W(CO)6 adsorbed on 4H-SiC(0001), with one OH on each top Si atom, coverage 1.02 per nm², intact by r2SCAN+rVV10 (remark: not checked against measurements; an idealized termination) => E_slab+ads − E_slab − E_ads,free -0.42 eV
hydroxylated (101) surface of α-cristobalite SiO2, 4.9 OH nm⁻², all single silanols, reaction O-Hf(NEtMe)3* + AcOH → O-Hf(NEtMe)2(OAc)* + HNEtMe (co-reactant's ligand exchange; following O-H* + Hf(NEtMe)4 → O-Hf(NEtMe)3* + HNEtMe; the grafted Hf is bonded to one O and one OH of the surface), 1.63 nm² slab cell by rev-vdW-DF2//r2SCAN+rVV10 (remark: not checked against measurements; other bonds change too) => reaction energy ΔE, separated reactants → separated products -1.78 eV, reaction energy ΔE, separated reactants → adsorbed products (before desorption) -1.58 eV
amorphous Al2O3 surface bearing 7.2 OH groups per nm², methanethiol adsorbed, at a gas pressure of 10 Pa, in a 1.11 nm² simulation cell by transition-state theory on optB88-vdW//r2SCAN+rVV10 (remark: not checked against measurements; one patch of a glass that a learned potential made; the slab has a lower form) => log10 θ_mol,eq (fractional, non-reactive) at 250 °C -5.2
β-LuAlB4, relaxed using the r2SCAN functional, c the shortest axis and b the longest by r2SCAN + SOC + Boltzmann transport with a constant mean free path (remark: the same calculation in r2SCAN missed its lab check; so anisotropic that a polycrystal's value can lie far from the mean) => ordinary Hall coefficient for B ∥ a and ω_cτ ≪ 1 at 295 K (R_H < 0 for electrons) -4.06 ×10⁻¹⁰ m³/C, low-field ordinary Hall constant at 295 K for a field applied along the b direction (positive if hole-like) 3.92 ×10⁻¹⁰ m³/C, ordinary weak-field Hall coefficient at 295 K with the field along the c axis (negative for electron-like carriers) -3.06 ×10⁻¹⁰ m³/C, orientation-averaged normal Hall coefficient at 295 K (low field, negative for n-type conduction) -1.06 ×10⁻¹⁰ m³/C